Calculations on bilayer HfS₂ (antiparallel, midway between AbC AcB and AbC BaC) (sites labeled bottom to top, uppercase for anions, external vertical electric field D/ε0, upward taken as positive, frozen geometry) with DFT-LDA (remark: not checked against measurements) yield an energy relative to AbC AcB stacking at -2 V/nm of 9.59 meV per unit cell, an energy relative to AbC AcB stacking at -1 V/nm of 10.08 meV per unit cell, an energy relative to AbC AcB stacking at -0.4 V/nm of 10.35 meV per unit cell, an energy relative to AbC AcB stacking at 0 V/nm of 10.53 meV per unit cell, an energy relative to AbC AcB stacking at 0.4 V/nm of 10.69 meV per unit cell and an energy relative to AbC AcB stacking at 1 V/nm of 10.93 meV per unit cell.